Computed values

Task: estimate the LAK on r2SCAN geometries result for an O atom (bonded to 2 In and 2 Zn; 3.24 Å from the defect) at interstitial H (charge -1; as H on metal; nearest metals Zn at 1.7 Å, Ga at 1.9 Å, In at 3.0 Å, In at 3.3 Å and Zn at 3.4 Å) in a-InGaZnO4 (remark: such values missed their lab check; a learned potential made the glass; usually not the lowest form at this charge).
Answer: quadrupole coupling C_Q of ¹⁷O -2.22 MHz